WC-type niobium mononitride(11$\bar{2}$0), d$_{slab}$ = 13.3 Å by AM05 (remark: doubtful: it includes the strain energy of another functional's geometry) -> specific surface energy 3.1 J/m²
PtRu2GaAl2 (Cmmm), (100) surface, 6.4 Å film by r²SCAN+rVV10+SOC (remark: doubtful: it includes the strain energy of another functional's geometry) -> specific surface energy 2.5 J/m²